First-principles data

## MgNiRh in Imma
r²SCAN results
nearest neighbours (Ni–Ni): 2.38 Å
nearest neighbours (Ni–Rh): 2.47 Å
nearest neighbours (Mg–Rh): 2.84 Å

## PdSc₅Zn₄ in P4/mmm
r²SCAN results
plasma frequency: 4.20 eV
rms Fermi velocity: 4.29 ×10⁵ m/s
resistivity times mean free path: 12.8 ×10⁻¹⁶ Ω m²
lowest plasma frequency: 3.65 eV
highest plasma frequency: 4.45 eV
resistivity times mean free path along best axis: 11.5 ×10⁻¹⁶ Ω m²

## NbRbSe₃ in Cmc2₁
r2SCAN+rVV10 results
interband ε2 (3 eV): 7.5
interband ε2 (5 eV): 6.4

## SrLaGa3O7 in Cmm2
r2SCAN shifted to the HSE06 gap results
onset of direct absorption at 1 per μm: 5.10 eV
theoretical onset above band gap: 0.05 eV
onset of direct absorption at 10 per μm: 5.89 eV
direct absorption at 589 nm: 0.00 per μm
efficiency of an ideal solar cell 0.5 μm thick by direct absorption: 0.0 %

## Y2PdGa2 in C2/m
r²SCAN results
states at the Fermi level: 0.52 per eV per atom

## Mg₆Sr₂Zn in C2/m
r²SCAN results
states at the Fermi level: 0.51 per eV per atom

## Ni₂PdZr₂ in P4/mbm
r²SCAN results
volume: 15.9 Å³ per atom

## cubic antiperovskite InMn₃N
r²SCAN results
magnetisation: 0.59 T
spin polarisation at Fermi level: -12 %
measured: saturation moment per atom = 0.618 μB (perovskite, ferromagnetic, per Mn atom)